Computed values

Crystal, Space group, Case, Theory, Remark, Surface energy γ [J/m2]
In2SbBi, I-42d, "(110) surface, 4.7 Å film", GGA-PBEsol, -, 0.33
Ta3W2Mo, Cmmm, "(010) surface, 6.8 Å film", r2SCAN+SOC, -, 3.09
Hf5InRu4(110) slab, P4/mmm, 6.7 Å thick film, HSE, doubtful: it includes the strain energy of another functional's geometry, 2.24
Ga5Hf2(100) slab, P4/mbm, 4.7 Å thick film, MACE-MPA-0 (machine-learned potential), -, 1.31
CoMo3Ni2Si3(010) slab, Imm2, 8.1 Å thick film, LDA, doubtful: it includes the strain energy of another functional's geometry, 2.22
S4V5(101) slab, I4/m, 5.9 Å thick film, HSE, doubtful: it includes the strain energy of another functional's geometry, 1.59
Al2AsIn3Sb4(100) slab, C2, 9.9 Å thick film, HSE, -, 0.68
YCoAl2, Cmcm, "(001) surface, 3.5 Å film", WC, doubtful: it includes the strain energy of another functional's geometry, 1.87
Ag3GeMg4(11-20) slab, R-3m, 9.3 Å thick film, HSE, doubtful: it includes the strain energy of another functional's geometry, 0.74
V2AlN, P63/mmc, "(11-20) surface, 5.7 Å film", HSE, doubtful: it includes the strain energy of another functional's geometry, 2.43
delafossite CuO2Sc(11-20) slab, R-3m, 4.8 Å thick film, vdW-DF3-opt2, doubtful: it includes the strain energy of another functional's geometry, 1.34
CaIr2Zr(110) slab, P4/mmm, 4.5 Å thick film, PET-OMAD-S (machine-learned potential), -, 1.40
AgBPdPt(11-20) slab, R3m, 4.6 Å thick film, HSE, doubtful: it includes the strain energy of another functional's geometry, 1.42
Cs2VOF5, I4mm, "(100) surface, 6.2 Å film", PET-OMAD-S (machine-learned potential), -, 0.11
marcasite-type osmium ditelluride(010) slab, -, 9.6 Å thick film, r²SCAN, -, 1.16
HfN4Sc4(10-11) slab, R-3m, 11.0 Å thick film, HSE, doubtful: it includes the strain energy of another functional's geometry, 2.33
SrAuAg, P-6m2, "(11-20) surface, 7.1 Å film", rMS-RPBEl, doubtful: it includes the strain energy of another functional's geometry, 0.69
TlCdAsBr6, P312, "(11-20) surface, 3.5 Å film", GGA-PBEsol, -, 0.14
Mn4TiV5(101) slab, P4/mmm, 11.2 Å thick film, GGA-PBEsol, -, 3.42
Ag2NiGaF8, Cmmm, "(010) surface, 3.7 Å film", HSE, doubtful: it includes the strain energy of another functional's geometry, 0.15
CoPt8, I4/mmm, "(100) surface, 4.1 Å film", HSE, doubtful: it includes the strain energy of another functional's geometry, 2.09
Ti2ZnN, P63/mmc, "(10-10) surface, 10.3 Å film", r²SCAN, -, 2.34
Mo2NiRh(110) slab, Pmmm, 4.4 Å thick film, HISS, doubtful: it includes the strain energy of another functional's geometry, 2.64
MoV6(100) slab, C2/m, 13.3 Å thick film, PET-MAD-S 1.6 (machine-learned potential), -, 3.13